First-principles data

At the HSE06 hybrid DFT level, the point defect Li$_\text{Zr}$ in ZrO$_{2}$ (Pca2$_{1}$) shows an off-centre displacement of the Li atom at charge +2 of 0.62 Å and an off-centre displacement of the Li atom at charge +1 of 0.38 Å.